Calculated properties

Q: What does r²SCAN give for a two-dimensional crystal of MoSTe (ε_biax = -1% in plane) (remark: doubtful)?
A: The CBM depth below vacuum is 3.34 eV.

Task: estimate the RPBE result for a sheet of Ge2SbAlS5 (-1.6% biaxial strain in its plane) (remark: doubtful).
Answer: CBM depth below vacuum 4.05 eV